TaI$_{3}$_ad on N-term. ε-TaN(10$\bar{1}$1)
functional: rev-vdW-DF2
remark: some starts fell apart, so it may be short-lived
closest Ta(ads)–N(surf) contact: 2.06 angstrom
shortest Ta(adsorbate)–Ta(surface) bond length: 2.64 angstrom
closest I(ads)–Ta(surf) contact: 2.95 angstrom
longest tantalum-iodine bond length in the adsorbate: 2.95 angstrom